First-principles data

## MnLi2F5 (#15), neutral F vacancy (VF) (next to 2 Li and 1 Mn), supercell size: 32 atoms
DD-r2SCANH results
calculated maximum gap around the Fermi energy: 5.754 eV
calculated E_LUMO − E_HOMO: 5.754 eV
total spin moment per cell: 1 Bohr magnetons
largest on-site spin moment: 4.648 Bohr magnetons

## Zn4CdMgO6 (#143), Ga-for-Zn substitution (GaZn) (site 1 of 2), 1 of 12 replaced
DFT-HSE06 results
calculated maximum gap around the Fermi energy: 2.314 eV
calculated E_LUMO − E_HOMO: 0.000 eV